r²SCAN+rVV10 run on Rb2Se3 (space group Cmc21), (010) surface plane, outermost layer Rb, subsurface Rb and 2 Se finished: height of occupied surface states above the valence-band maximum (VBM) = 0.24 eV, mean of the two principal surface stresses (tension positive) = 0.1 N/m
PBE0 run on h-BN (space group P63/mmc), C on B's site next to a vacancy of N (remark: C_B–v_N can rearrange into a lower defect) finished: association energy (isolated defects minus complex) for C(B)^+ + V(N)^+ ⇌ (C(B)-V(N))^2+ = -1.42 eV, association energy (isolated defects minus complex) for C(B)^+ + V(N)^0 ⇌ (C(B)-V(N))^+ = 0.92 eV, association energy (isolated defects minus complex) for C(B)^0 + V(N)^0 ⇌ (C(B)-V(N))^0 = 2.14 eV, association energy (isolated defects minus complex) for C(B)^- + V(N)^- ⇌ (C(B)-V(N))^2- = 4.00 eV
r²SCAN+U run on kutnohorite CaMn(CO3)2, neutral V(Ca), Ca-rich finished: defect formation enthalpy ΔHf = 8.74 eV
r²SCAN+rVV10 run on YAlC (space group Cmcm), (021) surface plane, outermost layer Y, subsurface AlC finished: mean of the two principal surface stresses (tension positive) = 2.1 N/m